bare NiSi(010), in the setting Pnma, whose b is the shortest axis, reaction MoO2Cl2 → MoO2Cl* + Cl* at a full inhibitor layer of butanethiol (bound by BuSH → C4H9S* + H*; 4.4 per nm²), less one molecule per cell,, 1.13 nm² cell by r2SCAN+rVV10 (remark: not checked against measurements; from a constrained structure, not a true saddle; the reference layer relaxed to a lower form; the slab has a lower form; the top may be a constrained point on the way into the layer) => transition-state energy relative to the separated reactants -0.52 eV, transition-state destabilization by the inhibitor (positive if raised), inhibited minus uninhibited surface at their respective best sites 1.79 eV
Cu(111) (clean surface), hydridodimethylaluminium adsorbed on a full inhibitor layer of aniline (bound by aniline → C6H6N* + ½ H2; 5.4 per nm²), less one molecule per cell,, slab cell with a surface area of 1.48 nm² by rev-vdW-DF2//r2SCAN+rVV10 (remark: not checked against measurements) => molecular adsorption energy (negative if bound) -0.51 eV